DFT results

| compound | symmetry | method | remark | result | lab value |
|---|---|---|---|---|---|
| Rb<sub>3</sub>AuI<sub>2</sub> (rubidium gold iodide) | I4/mmm | SOGGA | doubtful: it includes the strain energy of another functional's geometry | formation energy per atom -1.02 eV per atom | - |
| iridium pernitride (IrN<sub>2</sub>) | P2<sub>1</sub>/c | DFT (PBEsol) | - | theoretical band gap 0.38 eV | - |
| K<sub>2</sub>Ag<sub>2</sub>GeSe<sub>4</sub> | Fddd | HSE06 hybrid DFT | - | theoretical band gap 2.17 eV | K2Ag2GeSe4 (orthorhombic): band gap = 2.0 eV |
| RbScGaF7 | Amm2 | DFT (PBEsol) | - | formation energy per atom -3.20 eV per atom | - |